DFT results

a free-standing (101) film of 5 cation layers cut from tetragonal (P42/nmc) HfO2, indexed on a 3.6 × 3.6 × 5.2 Å cell, with 4 × (O replaced by 2 F) on each face per 45 Å² cell; r2SCAN+rVV10 (remark: not checked against measurements; it may have no barrier to the lower form; only metastable); surface energy (mean of both faces, relative to the crystal and free HF and H2O at 0 K) -0.95 J/m2; energy relative to the bulk monoclinic (P21/c) phase and free HF and H2O at 0 K -137.6 meV per cation; energy change from the bare film (per O replaced by 2 F, taking up HF and giving off H2O, negative if favorable) -1.749 eV; energy above the lowest structure found for this film 66 meV per cation; magnitude of the difference between its faces' vacuum levels 0.00 eV; change in ionisation energy from the bare film (from the bulk band edge, mean of both faces) 2.11 eV
aqueous cleavage of the Hf-O bond of Hf(OH)3-OSi(OH)3 (a cluster model of a silicate of Hf) by water, hydrolysis in pure water, 3 additional explicit water molecules; ωB97M-V/C-PCM//B3LYP-D4 (remark: this method missed its lab check; the change with temperature is unreliable; the metal has fewer neighbors than in many solids, so may react far more easily than its film; the metal may hold too few waters; ωB97M-V's barriers on metals are below measured ones; forms with a further bridge, which can be much lower, were left out); log10 of the Eyring rate per bond in s⁻¹ (80 °C, in pure water) 3.0; log10 of the Eyring rate per bond in s⁻¹ (160 °C, in pure water) 4.7